First-principles data

Crystal, System, Theory, Newly formed Pt–I bond distance in product 1 [Å], BO_Mayer(Pt–I) of the new bond in product 1, Hirshfeld partial charge on the Pt atom of the first product [e], d(Si–O) of the new bond in the second product [Å], BO_Mayer(Si–O) of the new bond in product 2, Hirshfeld charge at the Si center of the second product [e]
gas-phase ligand-exchange reaction Pt(acac)2 + SiH₂I₂ → Pt(acac)I + SiH₂IOC(CH₃)(CHC(CH₃)(O)), acac: acetylacetonate, ωB97X-D3(BJ), 2.49, 1.05, 0.19, 1.72, 1.44, 0.33